Relaxed structures from a DFT study of F on O's site next to N on O's site in HfO2 (Pca21); on the O site with 3 Hf at a mean 2.10 Å and the O site with 4 Hf at a mean 2.18 Å

They can include metastable forms, forms that only their symmetry keeps from distorting, and reference structures, such as a clean host or a free molecule. Many lattices were held, and may come from another functional. Learned potentials proposed many of the starting structures, and made any amorphous part.

A supercell with the defect (1 F, 48 Hf, 1 N and 94 O atoms, charge -1, net moment 1 μB), relaxed in HSE06:
144
Lattice="-5.2461 -10.0602 5.0588 -5.2461 5.0301 -10.1176 5.2461 -5.0301 -10.1176" pbc="T T T"
Hf -0.176 -1.176 -17.714
O -1.411 -4.849 -16.454
O -1.422 0.191 -16.511
O -0.743 -2.186 -15.907
Hf -2.449 -6.196 -15.168
Hf 0.152 -3.857 -15.176
Hf -2.457 -1.079 -15.238
O -3.901 -5.262 -13.905
O -1.235 -4.863 -13.933
O -3.877 -0.19 -13.942
N -1.242 0.09 -13.905
O -4.489 -2.77 -13.476
O -1.929 -7.207 -13.354
O 0.663 -2.841 -13.379
O -4.55 -7.9 -13.342
F -1.951 -2.288 -13.341
Hf -2.751 1.118 -12.682
Hf -2.82 -8.882 -12.61
Hf -5.44 -6.184 -12.623
Hf -0.193 -6.191 -12.649
Hf 2.434 -3.847 -12.647
Hf -0.11 -1.104 -12.62
Hf -2.984 -3.979 -12.519
O -4.05 -10.284 -11.366
O -1.399 -9.89 -11.387
O 1.212 -5.21 -11.395
O -1.398 -4.861 -11.375
O 3.832 -4.832 -11.4
O -4.003 -0.214 -11.4
O -3.956 -5.43 -11.29
O -1.388 0.205 -11.33
O -5.959 -2.171 -10.854
O -0.73 -2.174 -10.861
O -3.281 -7.973 -10.774
O -5.968 -7.237 -10.814
O -0.689 -7.218 -10.84
O -3.32 -2.885 -10.799
O 1.903 -2.837 -10.85
O -3.315 2.162 -10.818
Hf -5.062 -3.891 -10.155
Hf -2.448 -11.233 -10.113
Hf -5.114 -8.931 -10.064
Hf 0.188 -8.895 -10.113
Hf -2.428 -6.251 -10.09
Hf 2.803 -6.196 -10.129
Hf 0.154 -3.855 -10.135
Hf -2.437 -1.172 -10.093
Hf -5.048 1.173 -10.13
O -1.193 -9.875 -8.856
O 1.41 -5.209 -8.872
O -6.473 -4.847 -8.856
O -1.208 -4.842 -8.85
O 4.03 -4.842 -8.883
O -3.832 -0.184 -8.856
O -6.444 0.184 -8.865
O -3.79 -10.244 -8.824
O -3.835 -5.225 -8.827
O -1.21 0.186 -8.833
O -1.918 -12.23 -8.303
O -4.533 -7.886 -8.272
O 0.71 -7.882 -8.315
O -7.162 -7.195 -8.281
O -1.9 -7.197 -8.274
O 3.329 -7.196 -8.327
O -4.536 -2.85 -8.306
O 0.699 -2.848 -8.326
O -7.166 -2.168 -8.305
O -1.911 -2.169 -8.298
O -4.542 2.166 -8.306
Hf -0.166 -11.23 -7.582
Hf -2.784 -8.87 -7.574
Hf 2.457 -8.876 -7.583
Hf -5.419 -6.193 -7.584
Hf -0.167 -6.195 -7.586
Hf -8.039 -3.859 -7.587
Hf -2.814 -3.853 -7.586
Hf 2.439 -3.836 -7.622
Hf -5.42 -1.181 -7.589
Hf -0.171 -1.168 -7.573
Hf -2.804 1.176 -7.576
O -4.018 -10.218 -6.308
O 1.221 -10.244 -6.323
O -1.4 -9.868 -6.33
O -9.278 -5.215 -6.32
O -4.031 -5.211 -6.312
O 1.22 -5.197 -6.344
O -6.656 -4.837 -6.324
O -1.405 -4.828 -6.326
O -4.038 -0.189 -6.326
O -1.415 0.192 -6.32
O -0.707 -12.226 -5.775
O -3.321 -7.884 -5.756
O 1.923 -7.881 -5.803
O -5.939 -7.179 -5.75
O -0.712 -7.185 -5.789
O -8.573 -2.858 -5.775
O -3.333 -2.855 -5.769
O 1.903 -2.858 -5.803
O -5.959 -2.172 -5.773
O -0.712 -2.158 -5.768
O -3.332 2.164 -5.769
Hf -2.437 -11.216 -5.053
Hf 0.191 -8.856 -5.064
Hf -7.698 -6.208 -5.052
Hf -2.45 -6.189 -5.057
Hf 0.165 -3.844 -5.052
Hf -2.456 -1.165 -5.051
Hf 0.183 -13.906 -5.047
Hf -5.074 -8.864 -5.031
Hf -5.081 -3.854 -5.046
O -3.838 -10.245 -3.789
O -1.231 -9.837 -3.796
O -9.089 -5.224 -3.787
O -3.845 -5.217 -3.79
O -6.464 -4.842 -3.792
O -1.232 -4.83 -3.799
O -3.848 -0.175 -3.798
O -1.218 0.189 -3.799
O -1.915 -12.218 -3.265
O 0.718 -2.855 -3.261
O -4.539 -7.89 -3.224
O -7.163 -7.202 -3.238
O -1.918 -7.192 -3.248
O -4.541 -2.852 -3.247
O -1.919 -2.164 -3.244
Hf -2.793 -8.885 -2.517
Hf -5.426 -6.195 -2.522
Hf -0.181 -6.201 -2.539
Hf -2.8 -3.852 -2.526
Hf -0.168 -1.174 -2.528
O -4.038 -10.242 -1.261
O -1.427 -9.916 -1.256
O -4.02 -5.222 -1.267
O -1.391 -4.827 -1.274
O -3.323 -7.893 -0.703
O -5.951 -7.204 -0.712
O -3.317 -2.862 -0.722
O -0.695 -2.165 -0.722
Hf -2.448 -11.258 0.027
Hf -5.071 -8.885 0.009
Hf -2.427 -6.203 0.001
O -3.845 -10.248 1.269
O -3.824 -5.216 1.264
O -4.541 -7.889 1.817
